First-principles data

Task: estimate the GGA-PBEsol result for Sr4RuIrO8 in C2/m.
Answer: shortest Ru–neighbor distance in the first coordination shell 1.928 Å and maximum first-shell Ru–neighbour separation r_max 2.052 Å